DFT results

Compound; Space group; System; Functional; Remark; Result; experiment
4H-CSi; -; -1.6% biaxial strain in the (11-20) plane; GGA-PBEsol; -; "direction-averaged hole mass m_h (harmonic mean) 0.587 m₀; strain energy 10.01 meV/atom; ⟨σ_∥⟩ (tension positive) -9.077 GPa"; unstrained CSi (4H, P63mc): hole mass 1 m_e (density-of-states)
MgCdSnGeO6; R3; -2% uniaxial strain along [1-100]; r2SCAN meta-GGA; -; direction-averaged hole mass m_h (harmonic mean) 1.885 m₀; -
BeBrCl; Pbam; -; GLLB-SC; -; direction-averaged hole mass m_h (harmonic mean) 2.049 m₀; -
SnSiO4; P2; +0.8% biaxial strain in the (010) plane; GGA-PBEsol; -; "direction-averaged hole mass m_h (harmonic mean) 5.151 m₀; strain energy 0.496 meV/atom; ⟨σ_∥⟩ (tension positive) 0.708 GPa"; -
BrCd2Cl3; P3m1, no. 156; -; PBE+D4; -; direction-averaged hole mass m_h (harmonic mean) 1.081 m₀; -
Hf3ZrO8; I-42m; -; GGA-PBEsol; doubtful; direction-averaged hole mass m_h (harmonic mean) 1.201 m₀; -
Al3As5In2; R3m, no. 160; -; GGA-PBE; -; direction-averaged hole mass m_h (harmonic mean) 0.102 m₀; -
AlGa3P4; P3m1, no. 156; -; rSCAN; -; direction-averaged hole mass m_h (harmonic mean) 0.308 m₀; -
ZrNCl; R-3m; -1.5% biaxial strain in the (0001) plane; rev-vdW-DF2; -; "direction-averaged hole mass m_h (harmonic mean) 0.851 m₀; strain energy 6.221 meV/atom; ⟨σ_∥⟩ (tension positive) -3.780 GPa"; -
O6Pb2TiZr; Pmm2, no. 25; +1.6% biaxial strain in the (001) plane, other dimensions held; WC; doubtful; direction-averaged hole mass m_h (harmonic mean) 0.555 m₀; -
Ge2SSe; P2_1/m, no. 11; +3.6% biaxial strain in the (001) plane; DFT-LDA; -; "direction-averaged hole mass m_h (harmonic mean) 0.407 m₀; strain energy 16.00 meV/atom; ⟨σ_∥⟩ (tension positive) 3.124 GPa"; -
LiMgP; Pnma, no. 62; -; revPBE; -; direction-averaged hole mass m_h (harmonic mean) 0.339 m₀; -